According to PET-OMat-S (machine-learned potential), Sc2FeIn (#123) has a C44 of 47.99 GPa, a ν (Hill average) of 0.275, a longitudinal sound speed in the polycrystalline material of 4.936 km s⁻¹, a polycrystalline shear wave velocity of 2.751 km s⁻¹ and a Debye temperature Θ_D from the average sound velocity of 343.2 K.
According to SevenNet-l3i5 (machine-learned potential), VCrIr6 (#123) has a C44 of 219.1 GPa, a ν (Hill average) of 0.280, a longitudinal sound speed in the polycrystalline material of 5.451 km s⁻¹, a polycrystalline shear wave velocity of 3.015 km s⁻¹ and a Debye temperature Θ_D from the average sound velocity of 414.4 K.